Calculated properties

Calculations on Ag13Ga2 in P-1 with r²SCAN yield a V_zz(Ga) of -1.42 ×10²¹ V/m², a Ga quadrupolar asymmetry parameter η_Q of 0.79, a Ga quadrupolar coupling constant C_Q (absolute value) of 5.88 MHz and a highest-frequency Ga NQR line of 3.23 MHz.

Calculations on K2Na2SeS in P4mm with r²SCAN+rVV10 yield a mean atomic volume of 27 A^3/atom.

Calculations on NaVSe2 in R-3m with HSE yield a calculated lowest direct bandgap of 0.86 eV.

With r²SCAN, we obtain for Pd4Pt2B in Fddd a V_zz(Pd) of 3.50 ×10²¹ V/m², a Pd quadrupolar asymmetry parameter η_Q of 0.12, a Pd quadrupolar coupling constant C_Q (absolute value) of 55.8 MHz, a highest-frequency Pd NQR line of 16.7 MHz, a V_zz(B) of -0.67 ×10²¹ V/m² and a B quadrupolar asymmetry parameter η_Q of 0.07.

Calculations on CsLiPbBr4 in P2_1/m with r²SCAN+rVV10 yield an electron effective mass along the b axis of 0.69 m_e, an electron mass 9° off the c-axis of 4.2 m_e and an effective electron mass at 9° to the a* axis of 18 m_e.

Calculations on YScGa in P-62m with r²SCAN yield a ρλ product along the least favorable axis of 51.9 ×10⁻¹⁶ Ω m² and a spin polarization of the current of 27 %.

With r²SCAN, we obtain for La7YAl8O24 in Pm-3m an energy above the convex hull of 20 meV atom⁻¹, an atomisation energy per atom of 6.81 eV per atom and a crystal density of 6.41 g/cc.

With r²SCAN+rVV10, we obtain for BiSeBr in P6_3mc an in-plane electron effective mass m*_ab of 0.27 m_e and an electron effective mass m_e* along the c direction of 1.4 m_e.

Calculations on K3Sm(PO4)2 in P2_1/m with r²SCAN yield a mean Bader charge on potassium atoms of 0.87 e, a mean Bader charge on samarium atoms of 2.32 e, a mean Bader charge on phosphorus atoms of 3.85 e and a mean Bader charge on oxygen atoms of -1.58 e.

With r²SCAN, we obtain for Ru2ZrGa in P4/mmm a 4p orbital population per Ga atom (occupied states) of 2.1 and a normalized first moment of the occupied Ga 4p projected density of states about E_F of -3.42 eV.

With r²SCAN+U, we obtain for MnHfTiO6 in P4_2nm a ratio of bulk to shear moduli (K/G) of 1.99, a v_l of 7.70 km/s, a shear wave velocity of 4.22 km/s, an average sound speed v_avg of 4.71 km/s, a T_Debye of 635 K and a minimum lattice contribution to the thermal conductivity of 1.8 W/(m K).

With r²SCAN+U, we obtain for Bi2ZnFeO6 in P4mm a 6s orbital population per Bi atom (occupied states) of 1.8, a normalized first moment of the occupied Bi 6s projected density of states about E_F of -8.83 eV, a 6p orbital population per Bi atom (occupied states) of 1.3, a normalized first moment of the occupied Bi 6p projected density of states about E_F of -3.80 eV, a 3d orbital population per Zn atom (occupied states) of 9.9 and a normalized first moment of the occupied Zn 3d projected density of states about E_F of -4.88 eV.